* InGaS2 (space group P63mc): r²SCAN+rVV10 m*_DOS,e 0.20 m_0, effective electron mass mn* in the direction of lowest mass 0.21 m_0, m*e along the heaviest axis 0.23 m_0, interband spacing to the next-higher band at the electron band edge 0.67 eV, hole density-of-states effective mass 1.08 m_0, minimum eigenvalue of the hole effective-mass tensor 0.19 m_0
* bcc elemental iron: r2SCAN meta-GGA net spin moment 2.65 μB per atom; vs measured: saturation moment per atom 2.2 μB (bcc)